First-principles data

Q: What does PET-OMat-S (machine-learned potential) give for rhombohedral ordered In1.5Ga0.5O3 (R3, no. 146) (+1.5% isotropic strain within the (0001) plane)?
A: The strain energy per atom is 5.368 meV/atom and the mean in-plane stress σ_∥ (positive = tensile) is 4.593 GPa.

Q: What does SevenNet-l3i5 (machine-learned potential) give for rhombohedral SbInNi2O6 (R3, no. 146) (+2% isotropic strain within the (0001) plane)?
A: The strain energy per atom is 7.979 meV/atom and the mean in-plane stress σ_∥ (positive = tensile) is 5.510 GPa.

Task: estimate the vdW-DF-cx result for Li2PbSn (P4/mmm) (+3% uniaxial strain along [110], other dimensions held) (remark: doubtful: the k-mesh, or the interpolation on it, may be too coarse).
Answer: electronic DOS in a window of about ±0.2 eV centered on the Fermi energy 0.393 states/eV per atom and mean carrier speed at the Fermi energy 9.986 10⁵ m/s

Q: What does DFT-PBEsol give for NaLuS2 (R-3m)?
A: The ΔH_f is -1.85 eV per atom.

Q: What does PBE0@PBE give for rhombohedral AgLuS2 (silver lutetium sulfide) (R-3m, no. 166)?
A: The theoretical lowest direct band-gap energy E_dir is 4.145 eV.

Task: estimate the DFT-PBEsol result for orthorhombic TiMo intermetallic (Cmmm, no. 65).
Answer: electronic DOS in a window of about ±0.2 eV centered on the Fermi energy 1.073 states/eV per atom

Task: estimate the DFT-PBE result for monoclinic Pt3Pd5Ge8 (platinum palladium germanide) (Pm, no. 6) (+1% (100) biaxial strain, out-of-plane dimension fixed).
Answer: electronic DOS in a window of about ±0.4 eV centered on the Fermi energy 0.322 states/eV per atom, strain energy per atom 2.593 meV/atom and mean in-plane stress σ_∥ (positive = tensile) 2.633 GPa

Task: estimate the DFT-PBEsol result for tetragonal ordered CsGeCl1.5I1.5 (P-4m2, no. 115) (cell parameters taken from Cs2Sn2Cl3I3).
Answer: average distance from each atom to its closest neighbor 3.087 Å and ⟨d_NN⟩ (Ge site, 6-fold coordination) 2.933 Å